First-principles data

PBEsol ΔSCF on HSE06 geometries run on amorphous Al2O3 on amorphous InGaZnO4, added S atom (bonded to 3 O at 1.48 to 1.54 Å and 1 In at 2.57 Å; 0.9 Å into the amorphous InGaZnO4 from the interface) at an O vacancy with added S (charge +6; 0.9 Å into the amorphous InGaZnO4 from the interface) in a stack (remark: atoms' shifts narrowly missed their lab check; one small model of the interface; includes a wider rearrangement of the stack; an unsure alignment; atoms move off their sites) finished: S 2p3/2 core-level binding energy referenced to the a-InGaZnO₄ VBM (calibrated against one experimental line) = 167.40 eV